Calculated properties

The (100) face of Sc₂PdSi₂ (space group P4/mbm, #127) (6.3 Å film) was studied in PET-OMAD-S (machine-learned potential), where its surface energy equals 1.7 J/m².
Within HSE03, the (311) surface of PtAg3 (space group Pm-3m) (4.8 Å film) (remark: doubtful: it includes the strain energy of another functional's geometry) is found to have a surface energy of 1.1 J/m².
Within r²SCAN, the (010) face of Hf₂ZrTiN₄ (space group C2/m, #12) (4.7 Å film) is found to have a surface energy of 3.0 J/m².
Within r²SCAN+SOC, the (110) face of TiRh₅Ga₄ (space group P4/mmm, #123) (8.3 Å film) (remark: doubtful: it includes the strain energy of another functional's geometry) is found to have a surface energy of 1.6 J/m².
Within r²SCAN, the (0001) surface of CaIn2Bi2 (space group P63/mmc) (9.2 Å film) is found to have a surface energy of 0.6 J/m².
Within MACE-MPA-0 (machine-learned potential), the (100) surface of BaAuIn3 (space group I4mm) (9.5 Å film) is found to have a surface energy of 0.5 J/m².
The (001) face of Pt₂Ni (space group I4₁/amd, #141) (22.8 Å film) was studied in SevenNet-l3i5 (machine-learned potential), where its surface energy equals 2.2 J/m².
The (110) face of BeTlCl₃ (space group C2/m, #12) (13.5 Å film) was studied in LDA (remark: doubtful: it includes the strain energy of another functional's geometry), where its surface energy equals 0.2 J/m².
Within PET-MAD-S 1.6 (machine-learned potential), the (100) face of Ba₂PbF₆ (space group Immm, #71) (4.3 Å film) is found to have a surface energy of 0.4 J/m².
The (001) face of CoPdNi (space group C2/m, #12) (10.1 Å film) was studied in EAM (force field), where its surface energy equals 1.9 J/m².
Within HSE, the (001) face of La₂PdAs (space group Cmcm, #63) (8.7 Å film) (remark: doubtful: it includes the strain energy of another functional's geometry) is found to have a surface energy of 1.1 J/m².
The (11-20) surface of In4P3As (space group P3m1) (4.2 Å film) was studied in r²SCAN, where its surface energy equals 0.5 J/m².
The (10-10) surface of Sc3Sb2S (space group P-3m1) (13.6 Å film) was studied in r²SCAN+SOC (remark: doubtful: it includes the strain energy of another functional's geometry), where its surface energy equals 1.3 J/m².
The (001) face of LaZnGa₃ (space group P2₁/m, #11) (5.7 Å film) was studied in r²SCAN, where its surface energy equals 0.6 J/m².
Within r²SCAN+D3(BJ)-ATM, the (010) surface of SrLaO4 (space group Cm) (6.1 Å film) is found to have a surface energy of 0.9 J/m².
The (100) face of Co₃Si (space group Cmcm, #63) (9.3 Å film) was studied in r²SCAN, where its surface energy equals 2.9 J/m².